First-principles data

1. Cs3AgAuCl2Br3 (I4mm): HSE06 (remark: doubtful: the cell and its end members may not have kept one structure) mixing energy relative to Cs3Ag2Cl2Br3 and Cs3Au2Cl2Br3 in the I4/mmm structure 0.924 meV per atom